| compound | symmetry | system | functional | remark | classical barrier for electron capture at charge state +2 (configuration-coordinate diagram) [eV] |
|---|---|---|---|---|---|
| 4H-silicon carbide | P6₃mc, No. 186 | pair made of a B dopant on a C site and a missing Si atom, on the hexagonal site of Si and the quasi-cubic site of C, net spin 1 μB at charge +2 and 0 μB at charge +1, in a metastable form at charge +1 | DD-r²SCAN | it has rearranged away from the named sites; a lower state was found; one charge is never the lowest (negative U); the same atoms are lower as another defect; from an extrapolated curve; such barriers missed their lab check, and real ones can be far lower | 2.07 |